DFT results

Q: What does optB86b-vdW+U give for Yb4Sb2O (I4/mmm) (on the lattice of Eu4Sb2O) (remark: 4f levels left out)?
A: The calculated bandgap energy is 0.76 eV.

Q: What does BEEF-vdW give for WTi3C4 (P-6m2)?
A: The calculated bandgap energy is 0.00 eV.

Q: What does GW (G0W0 from PBEsol) give for Ag2HfI6 (R-3)?
A: The calculated bandgap energy is 2.54 eV.

Q: What does HSE06 give for thortveitite-type In2Si2O7 (-1% uniaxial strain along [001])?
A: The calculated bandgap energy is 4.74 eV.